{"compound": "NaBaIn2GaP4", "space_group": "P-42m, tetragonal", "method": "LDA (VWN)", "remark": "doubtful: it includes the strain energy of another functional's geometry", "ΔH_mix relative to NaBaIn3P4 (P-43m) and NaBaGa3P4 (P-43m) [meV/atom]": -14.87}